Simulation summary

According to DFT (PBE), the (11$\bar{2}$0) face of C2 Si1 W1 (space group R3m) (7.8 Å film) has an electronic density of states near the Fermi level (within about 0.2 eV) of 0.414 states/eV per atom.
According to DFT (PBEsol), the (001) surface of B20 PtAl (space group P213) (4.9 Å film) has an electronic density of states near the Fermi level (within about 0.2 eV) of 0.531 states/eV per atom.
At the WC level, the (100) surface of NbMo (space group Cmmm) (8.1 Å film) shows an electronic density of states near the Fermi level (within about 0.2 eV) of 1.137 states/eV per atom.
According to DFT (PBEsol), the (100) surface of HfTiGe2Si2 (space group C2) (4.3 Å film) has an electronic density of states near the Fermi level (within about 0.2 eV) of 0.621 states/eV per atom.
According to DFT (PBEsol), the (1 0 1) face of Ca3 Cl2 Cu2 O4 (space group I4/mmm) (3.8 Å film) has an electronic density of states near the Fermi level (within about 0.2 eV) of 0.298 states/eV per atom.
According to revPBE, Al3 Ir1 (space group Pm$\bar{3}$m) has an electronic density of states near the Fermi level (within about 0.2 eV) of 0.268 states/eV per atom and an avg. Fermi velocity v$_F$ of 9.083 10⁵ m/s.
At the DFT (PBE) level, the (10$\bar{1}$0) face of ZrN (zirconium(III) nitride) (space group P6$_3$/mmc) (11.1 Å film) shows an electronic density of states near the Fermi level (within about 0.2 eV) of 0.400 states/eV per atom.
At the PBE+D3(BJ) level, a 2D slab of Hf2 Se6 V1 (space group C2/m) (1 layer) shows an electronic density of states near the Fermi level (within about 0.2 eV) of 0.500 states/eV per atom, a spin polarization near the Fermi level of 81.82 % and a largest atomic spin magnetic moment of 1.220 Bohr magnetons.
According to r2SCAN meta-GGA, Ru (elemental ruthenium) (space group Fm$\bar{3}$m) has an electronic density of states near the Fermi level (within about 0.2 eV) of 1.020 states/eV per atom and an avg. Fermi velocity v$_F$ of 7.173 10⁵ m/s.
At the DFT (PBEsol) level, the (1 1 1) face of L12 ScIr$_3$ (space group Pm$\bar{3}$m) (6.7 Å film) shows an electronic density of states near the Fermi level (within about 0.2 eV) of 0.976 states/eV per atom.
At the DFT (PBE) level, the (111) surface of Pd (space group Fm-3m) (9.0 Å film) shows an electronic density of states near the Fermi level (within about 0.2 eV) of 2.341 states/eV per atom.
According to DFT-LDA, TiAl (space group C2/m) has an electronic density of states near the Fermi level (within about 0.2 eV) of 0.654 states/eV per atom and an avg. Fermi velocity v$_F$ of 3.328 10⁵ m/s.
According to DFT (PBE), the (100) surface of ZrTaIr2Si2 (space group Pmn21) (5.8 Å film) has an electronic density of states near the Fermi level (within about 0.2 eV) of 0.877 states/eV per atom.
At the PBEsol+D3 level, Hg1 Se3 Sn1 (space group P3m1) shows an electronic density of states near the Fermi level (within about 0.2 eV) of 0.520 states/eV per atom.
At the r2SCAN meta-GGA level, Be3Mn (space group Pm-3m) shows an electronic density of states near the Fermi level (within about 0.2 eV) of 0.291 states/eV per atom, an avg. Fermi velocity v$_F$ of 5.158 10⁵ m/s, a spin polarization near the Fermi level of 13.29 % and a largest atomic spin magnetic moment of 1.482 Bohr magnetons.
According to DFT (PBE), the (0 1 0) face of Mo2 Ta2 W1 (space group Fmmm) (9.1 Å film) has an electronic density of states near the Fermi level (within about 0.2 eV) of 0.704 states/eV per atom.